Formula  Space group  System  lab value  Functional  Calculated VBM–CBM gap [eV]
Hg8S6SeTe  No. 160  -  -  HSEsol  0.0
K2CdSiS4  No. 5  -  -  HSE06  3.8
Zn4Pb2Se4TeS  No. 8  -  -  HSE06  2.0
YAu2Ga2  I4/mmm  -  -  PBEsol  0.0
NbTaMo4 intermetallic  No. 156  -  -  r2SCAN  0.0
TiMoNbIr  F-43m  -  -  HSE06  0.0
Li3PS4  No. 215  -  -  BLYP  1.2
Rb2ZrCl2Br4  No. 12  same cell size and shape as Rb2TiCl2Br4  -  HSE06  4.0
Pt3AuZn4 intermetallic  No. 123  -  -  LDA+SOC  0.0
Ba3PbSbSe2Br  No. 71  -  -  r2SCAN+rVV10  0.0
α-AlF3  -  -  band gap 11.0 eV (approximate value)  LDA  8.2
sodium thallium sulfide (NaTlS)  No. 129  same cell size and shape as AgTlS  -  HSE06  1.9
NaHF2  No. 58  -  -  GW (G₀W₀@r2SCAN)  12.2
BaCuSn3 intermetallic  No. 107  under biaxial strain of +0.5% in the (100) plane  -  HSE06  0.0
HgBe3STe3  No. 38  -  -  HSEsol  1.4
beryllium mercury sulfide (BeHgS2)  No. 160  -  -  r2SCAN+rVV10  1.2
VPO5  No. 129  -  -  r2SCAN  1.8
ZnGeO3 ilmenite  -  -  -  HSE06  4.4
CdBe5S5Se  No. 156  -  -  HSEsol  2.7
BaCaSnO4  Cmcm  on the lattice of BaSrSnO4  -  HSE06  4.1
calcium zinc gallium silicide (CaZn2GaSi)  No. 119  same cell size and shape as CaZn2AlSi  -  LDA  0.0
Sc3Se2S  No. 71  +1% [001] uniaxial strain  -  PBEsol  0.0
CaZnGa2Al  I-4m2  +3% biaxial strain in the (001) plane, other dimensions held  -  r2SCAN+SOC  0.0
HfSnSi2O8  I-4m2  -  -  HSE06  4.8
CsNa2BiBr6  R3  +1.2% biaxial strain in the (0001) plane  -  MN15-L  3.9
InAl5AsSb5  No. 156  under biaxial strain of +3% in the (11-20) plane  -  HSE06  0.8
BaCdIn3 intermetallic  No. 119  -1% [100] uniaxial strain  -  HSE06  0.0
Ga4C2SSe  No. 82  -  -  PBEsol+D3(BJ)  1.4
rubidium silver indium bromide (Rb2AgInBr4)  No. 10  -  -  r2SCAN  2.9
InGaAl2N4  Pmm2  -  -  DD-r2SCANH  3.6
hafnium platinum gallium antimonide (Hf2Pt2GaSb)  No. 122  -  -  LDA  0.9
tin iodide (SnI2)  No. 156  -  SnI2 (C2/m): band gap 2.4 eV  DD-r2SCANH  2.7